Calculations on a Zn atom (bonded to 4 O; 2.40 Å from the defect) at interstitial H (charge -1; as a hydroxyl; nearest metals Zn at 2.4 Å, Zn at 2.4 Å, Zn at 2.5 Å, Zn at 2.6 Å and Zn at 2.6 Å) in amorphous In-Zn oxide (In:Zn = 1:5) with LAK on r2SCAN geometries (remark: such values missed their lab check; a learned potential made the glass; it may ionize in a larger cell; metals trap two of the electrons, and in HSE06 such forms are almost never as stable as charge +1; includes a lasting rearrangement of the glass) yield a ⁶⁷Zn quadrupolar coupling constant C_Q of 13.3 MHz.
With r2SCAN with semicore states, we obtain for an In atom (bonded to 6 O at 2.18 to 2.39 Å) in amorphous oxide with a metal composition of In:Ga:Zn = 1:2:1 (quenched structure 8, no defects) (remark: such values missed their lab check, which had only other elements; a learned potential made the glass; the sign means little, as η is near 1) a ¹¹⁵In C_Q of 158 MHz.
Calculations on one H2O molecule in ZnSnO₃ with an amorphous structure (most favorable site in one cell, center to nearest glass atom 1.4 Å before insertion, shortest contact after insertion 1.35 Å for H–O, no thermal motion) with r2SCAN+rVV10 (remark: a learned potential made the glass; bonds of the glass change; for the intact gas, which may also react with the glass; the energy may include a settling of the glass) yield a highest harmonic normal-mode frequency of the gas species with the glass network fixed of 2420 cm^-1, a 2nd highest guest harmonic frequency in the frozen-host approximation of 2040 cm^-1, a 3rd highest harmonic vibrational wavenumber of the guest in the rigid glass of 1630 cm^-1, a 4th highest harmonic eigenfrequency of the guest with the glass immobilised of 1230 cm^-1, a 5th highest harmonic eigenfrequency of the guest with the glass immobilised of 1080 cm^-1 and a 6th highest harmonic eigenfrequency of the guest with the glass immobilised of 960 cm^-1.
With HSE, we obtain for the complex formed by a zirconium atom occupying a silicon lattice site and an interstitial lithium atom in quartz (silica) (P3₂21, trigonal) (charge 0, spin 1/2, about C2 symmetry, nucleus: O with 2 Si at 1.62 Å, 3.51 Å from the atom with the most spin, mean of 2 alike) an isotropic ¹⁷O HFCC of -1.66 MHz, a ¹⁷O dipolar hyperfine coupling T (A∥ = a_iso + 2T) of -0.42 MHz, a nuclear quadrupole coupling constant of ¹⁷O of -5.46 MHz, a η of 0.12, a Voronoi atomic spin population ρ of 0.006 electrons and a net p-electron spin within the atom's projector augmented-wave sphere of 0.001 electrons.
Calculations on vanadium (V, which isn't a vacancy) on Si's site next to interstitial C in 4H-SiC (P63mc) (4H polytype, charge 0, Cs symmetry, local vibrational mode: the 3rd highest of 3, mostly of atoms other than the defect's C, in a phonon gap) with HSE06 at r2SCAN's lattice (remark: its lab check passed, but had no case like this) yield an ω_harm of 673 cm^-1.
With LC-ωPBE-D3(BJ)/SMD//B3LYP-D4 with no outer waters, we obtain for the aqueous conversion of [WF2(OH)3(H2O)]⁻ (octahedral, triplet) to [WF2(OH)3]⁻ (trigonal bipyramidal, triplet) (mass-balanced with liquid-phase water) (remark: not checked against measurements) a standard free energy change ΔG° at 25 °C of -2.2 kJ/mol.
With r²SCAN, we obtain for Sc-doped antipolar orthorhombic Pbca Hf₀.₅Zr₀.₅O₂ with 12.5% Sc on the cation sites and 3.12% charge-compensating O vacancies on the O sites (in-plane cell vectors of the polar phase's (111) plane scaled by -2% biaxial strain, own orientation of lowest energy, one special quasi-random Hf₁₄Zr₁₄Sc₄O₆₂ cell) (remark: not checked against measurements) a calculated band gap (counting any defect levels) of 4.1 eV.
With r²SCAN, we obtain for a Zn atom (neighbours O at 1.96, 1.98, 2.12 and 2.23 Å; H at 1.81 Å; nearest metal Zn at 2.68 Å; 1.81 Å from the defect) at an O vacancy with one H 4.2 Å away (charge -1; as H on metal; the missing O was bonded to 2 In and 2 Zn; the metals nearest to the vacant site are In at 1.6 Å, Zn at 2.0 Å, Zn at 2.5 Å, In at 3.1 Å and Zn at 3.3 Å) in a-InZnO (In:Zn = 1:2) (remark: such values missed their lab check; a learned potential made the glass; it may ionize in a larger cell; metals trap two of the electrons, and in HSE06 such forms are almost never as stable as charge +1) a ⁶⁷Zn quadrupolar coupling constant C_Q of -17.7 MHz and a quadrupole asymmetry parameter η of 0.39.
Calculations on a free-standing (011) film of 8 cation layers cut from polar orthorhombic (Pca21) Hf0.5Zr0.5O2 (polar axis c, Hf and Zr in alternate planes, 1×2 cell, with 3 × (OH⁻ added on the positive face and H⁺ added on the negative face) per 75 Å² cell) with r2SCAN+rVV10 (remark: not checked against measurements; it may have no barrier to the lower form; only metastable) yield a cation interlayer relaxation Δd_1,2 vs. bulk (counted from the P+ surface) of -14.1 %, a cation interlayer relaxation Δd_2,3 vs. bulk (counted from the P+ surface) of 5.8 %, a cation interlayer relaxation Δd_3,4 vs. bulk (counted from the P+ surface) of -2.8 %, a cation interlayer relaxation Δd_4,5 vs. bulk (counted from the P+ surface) of -1.3 %, a cation interlayer relaxation Δd_5,6 vs. bulk (counted from the P+ surface) of -2.1 % and a cation interlayer relaxation Δd_6,7 vs. bulk (counted from the P+ surface) of 2.4 %.
Calculations on gaseous AlMe(SiH3) (name: methyl(silyl)aluminium) with binary-encounter-Bethe (BEB) theory on Hartree-Fock orbitals with an ωB97M-V threshold (remark: this method missed its lab check) yield a maximum total electron-impact ionization cross section of 11.5 Å².
Calculations on a surface Cu atom (bonded to 9 Cu, and to Al of the adsorbate; level with the adsorbate-free surface's top heavy atom; one of 2 alike) beside intact adsorbed AlMe2(OiPr) on bare Cu(111) (coverage 0.67 per nm²) with r2SCAN on r2SCAN+rVV10 geometries yield a ground-state Bader charge of Cu of -0.15 e and a Bader charge of Cu with the core hole (hole charge included) of 0.34 e.
Calculations on an O atom (of a hydroxyl; neighbours Ga at 1.99 Å (which has 5 O), Ga at 2.01 Å (6 O), In at 2.31 Å (6 O); H at 1.022 Å; 1.02 Å from the defect) at interstitial H (charge +1; as a hydroxyl; nearest metals Ga at 2.4 Å, Ga at 2.4 Å, Ga at 2.4 Å, In at 2.8 Å and In at 2.9 Å) in amorphous In-Ga oxide (In:Ga = 2:1) with r2SCAN ΔSCF (remark: a learned potential made the glass; without the cell's charged background, about 0.2 eV higher per unit of positive charge) yield an O 1s BE shift vs. mean O BE of the defect-free film of 1.32 eV.
With HSE06-D3(BJ)//r2SCAN+rVV10, we obtain for the etch reaction GaF3(s) + 2 CH3CN(g) → GaF3(CH3CN)2(g) of bulk GaF3 (R-3c) (remark: only r2SCAN+rVV10 has a lab check's verdict) a total reaction energy per atom removed of 0.95 eV.
With rev-vdW-DF2//r2SCAN+rVV10, we obtain for the reaction O-Sn(NMe2)3* + H2O → O-Sn(NMe2)2(OH)* + HNMe2 (co-reactant's ligand exchange; following O-H* + Sn(NMe2)4 → O-Sn(NMe2)3* + HNMe2; the grafted Sn is bonded to one O and one OH of the surface) on hydroxylated ZnO (wurtzite) (0001), 5.6 bridging OH/nm^2 (A = 1.08 nm² per surface cell) (remark: r2SCAN+rVV10 missed its lab check on barriers; a higher saddle may lie on the way; the barrier may be largely the molecule's release from another site; the polar slab has an unscreened field) an Ea (relative to the adsorbed state) of 1.23 eV, an apparent activation energy (TS relative to the separated reactants) of 0.07 eV and a reverse activation barrier measured from the adsorbed final state of 1.07 eV.
With r²SCAN, we obtain for a Zn atom (bonded to 4 O; 3.60 Å from the defect) at an O vacancy holding one H (charge -1; as H on metal; the missing O was bonded to 3 In and 1 Zn; nearest metals In at 2.0 Å, Zn at 2.4 Å, In at 2.4 Å, In at 2.5 Å and Zn at 2.9 Å) in amorphous oxide with a metal composition of In:Ga:Zn = 2:1:3 (remark: such values missed their lab check; a learned potential made the glass; metals trap two of the electrons, and in HSE06 such forms are almost never as stable as charge +1; includes a lasting rearrangement of the glass; the sign means little, as η is near 1) a ⁶⁷Zn quadrupolar coupling constant C_Q of 18.0 MHz and a quadrupole asymmetry parameter η of 1.
With HSE, we obtain for the complex formed by a fluorine atom occupying a nitrogen lattice site and an iron atom occupying a gallium lattice site in wurtzite gallium nitride (lowest-energy configuration for each charge state) (remark: not checked against measurements) a lowest principal value of the elastic dipole tensor for q = +1, EF = E_VBM (positive = expansive) of 7.2 eV, an intermediate principal double-force moment of the defect (elastic dipole, positive = expansive), charge +1, Fermi level at the top of the valence band of 10.6 eV and a P1 in the +1 charge state for EF = Ev (elastic dipole principal values ordered P1 ≥ P2 ≥ P3, positive for dilatation of the crystal) of 11.6 eV.
Calculations on an m-ZrO₂ (1̄01) slab in vacuum (P21/c, 8 cation layers) (surface loading of 5 H₂O for every 35 Å² of each face) with r2SCAN+rVV10 (remark: not checked against measurements; some molecules are loosely bound and turn easily; sensitive to the arrangement of H) yield a change in ionization potential relative to the bare film (from the bulk VBM, averaged over both surfaces) of -0.58 eV.
With ωB97X-D3(BJ), we obtain for the vapor-phase oxidative addition (OA) step IrH(CO)₃ + Si₂H₆ → IrH(SiH₃)₂(CO)₃ an internuclear distance R(Si–Si) of the broken bond in the product structure of 3.08 angstrom, a product Mayer bond order (MBO) for the broken Si–Si bond of 0.20, an Ir-Si distance of the shorter new bond in the product of 2.42 angstrom, a Mayer bond order, Ir–Si (shorter new bond, product) of 0.68, an interatomic distance of the longer new Ir-Si bond in the product of 2.43 angstrom and a MBO(Ir-Si), longer new bond, product of 0.70.
Calculations on the reactant complex (RC) for the ligand-exchange reaction SiHCl(CH₃)₂ + BH₃ → SiH₂ClCH₃ + BH₂CH₃ in the gas phase (spin-zero state) with ωB97X-D3(BJ) yield a B–C distance (bond formed in the reaction) of 3.18 angstrom and a MBO(B–C) for the bond formed during the reaction of 0.00.
With HSE06 on r2SCAN geometries, we obtain for an O atom (bonded to 1 In and 2 Ga; 2.91 Å from the defect) at interstitial H (charge +1; as a hydroxyl; nearest metals Ga at 2.4 Å, Ga at 2.5 Å, Ga at 3.2 Å, Ga at 3.2 Å and In at 3.5 Å) in amorphous oxide with a metal composition of In:Ga:Zn = 2:3:1 (remark: such values missed their lab check; a learned potential made the glass; includes a lasting rearrangement of the glass; the sign means little, as η is near 1) a ¹⁷O quadrupolar coupling constant C_Q of 3.29 MHz.
Calculations on the complex formed by a scandium atom occupying an aluminum lattice site and an interstitial hydrogen atom in wurtzite aluminum nitride (P6₃mc, hexagonal) (charge 0, spin 1/2, about Cs symmetry, nucleus: Sc with 1 H at 2.03 Å and 4 N at 2.05 to 2.11 Å, part of the defect, 2.03 Å from the atom with the most spin) with HSE (remark: not checked against measurements; this charge is never the stable one) yield a nuclear quadrupole coupling constant of ⁴⁵Sc of -16.0 MHz and a η of 0.81.
Calculations on near-interfacial V_O (H added) in HfO₂/Si(001) (d = 2.7 Å from interface 1 (upper Si(001)/a-HfO₂ interface) into amorphous HfO₂) with TASK (remark: one site in one model; the passivant doesn't stay bonded at the defect; a nearby site is lower; a lower state of another sort isn't counted; includes a wider rearrangement of the stack; its depth differs with its charge; the same calculation in HSE06 missed its lab check) yield a Fermi energy relative to the Si VBM at which charge states +3 and +1 are equally stable of 0.08 eV.
Calculations on substitutional vanadium in diamond-cubic germanium (at the measured lattice, charge -1, spin 1, about Td symmetry, nucleus: Ge with 3 Ge at 2.44 Å and 1 V at 2.47 Å, 2.47 Å from the atom with the most spin, mean of 4 alike) with PBEsol on HSE06 geometries (remark: the isotropic part lacks core polarization) yield a ⁷³Ge Fermi contact hyperfine interaction of 20.8 MHz and a ⁷³Ge dipolar hyperfine constant T (A∥ = a_iso + 2T) of 0.88 MHz.
With r2SCAN+rVV10, we obtain for a Cl atom (bonded to 3 Ir of the surface) of the adsorbed product of the step MoCl4* → MoCl3* + Cl* (earlier: MoCl5 dissociates at its bond to Cl) on bare Ir(111) (coverage 0.98 per nm²) (remark: the product may have lower forms) a min. Cl-Ir bond length (to surface) of 2.48 angstrom, a maximum Cl–Ir bond distance to the substrate of 2.53 angstrom and a vertical offset Δz from the highest non-H atom of the pre-adsorption surface of 1.9 angstrom.